DFT results

## Hf2Nb2CN [P3m1]
OFR2 results
formation energy from the elements: -0.94 eV atom⁻¹

## NbV2C2 [R-3m]
RPA@r2SCAN results
formation energy from the elements: -0.55 eV atom⁻¹

## calcium metaborate [I4/m]
hybrid DFT (HSE06) results
computed VBM–CBM gap: 7.23 eV

## Zn2In2GaGe [P1], -0.8% equibiaxial strain in (001)
DFT (PBEsol) results
DOS within ~0.2 eV of EF: 0.326 states/eV per atom
elastic strain energy: 0.981 meV per atom
average in-plane normal stress (+ tensile, − compressive): -0.954 GPa

## W2MoReSe8 [Imm2], +3% equibiaxial strain in (010)
r2SCAN+D3(BJ) results
DOS within ~0.4 eV of EF: 0.257 states/eV per atom
elastic strain energy: 18.48 meV per atom
average in-plane normal stress (+ tensile, − compressive): 4.799 GPa

## K2TlPO4 [Imm2]
G0W0+BSE results
median of the optical transition energies: 8.444 eV

## Ga2Al2NSb3 [P3m1]
DFT (r2SCAN) results
density: 4.912 g/cm3
average distance from each atom to its closest neighbor: 2.392 angstrom
lattice parameter a: 4.074 angstrom
cell length c: 13.47 angstrom
⟨dNN⟩ (Sb site, 4-fold coordination): 2.601 angstrom

## Cu8Ga [I4/mmm]
GFN1-xTB (tight binding) results
Hill-averaged shear modulus GH: 8.57 GPa
isotropic Young's modulus in the Voigt–Reuss–Hill (VRH) scheme: 24.54 GPa
elastic stiffness constant C11: 66.16 GPa
elastic stiffness constant C12: 53.83 GPa
elastic stiffness constant C13: 58.84 GPa
elastic stiffness constant C33: 69.46 GPa